First-principles data

According to r²SCAN, trigonal TiIrZn [P$\bar{3}$m1, no. 164] has an absolute value of the nuclear quadrupole coupling constant of iridium of 104 MHz and a highest nuclear quadrupole resonance frequency of iridium of 51.9 MHz.

At the r²SCAN level, orthorhombic NiCo$_{3}$Cr$_{8}$S$_{16}$ [Pmm2, no. 25] shows a total magnetic moment per atom of 0.46 μB per atom.

According to r²SCAN, RhPtAuIn [Pmmm] has a quadrupole asymmetry parameter for rhodium of 0.16, an electric field gradient V$_{zz}$ at Pt of -10.6 ×10²¹ V/m², a quadrupole asymmetry parameter for platinum of 0.36, an electric field gradient V$_{zz}$ at Au of -10.0 ×10²¹ V/m² and a quadrupole asymmetry parameter for gold of 0.06.

At the r²SCAN level, orthorhombic CaPdPt [Imma, no. 74] shows an electric field gradient V$_{zz}$ at Pt of -25.1 ×10²¹ V/m² and a quadrupole asymmetry parameter for platinum of 0.04.